Simulation summary

[r2SCAN+rVV10] CsSbCl3 (Pm-3m), (110) surface: electron work function = 4.49 eV
[DFT (r2SCAN)] LaRuB4 (#55), (211) surface plane: electron work function = 3.42 eV
[r2SCAN+rVV10] LiScPt (#63), (021) surface plane: electron work function = 3.01 eV
[DFT (r2SCAN)] Ag3In8Ga (#139), (112) surface plane: electron work function = 4.10 eV